With DFT (r2SCAN), we obtain for Sn-substituted GaSb (F-43m, Ga-site dopant fraction 6.25%, dopant concentration 1.1×10²¹ cm⁻³) (periodic neutral dopants, pristine r2SCAN+rVV10 cell) (remark: the same calculation in HSE06 missed its lab check) a change from spin-orbit coupling in the optical effective mass (undoped host with as many electrons in rigid bands) of 2 %.
Calculations on GaN:Zr (P63mc, [Zr] = 1.2×10²¹ cm⁻³, 2.78% of Ga sites) (regularly spaced neutral dopants, constrained to the pristine r2SCAN cell) with DFT (r2SCAN) (remark: the same calculation in HSE06 missed its lab check) yield a change from spin-orbit coupling in the optical effective mass (undoped host with as many electrons in rigid bands) of 0.0 %.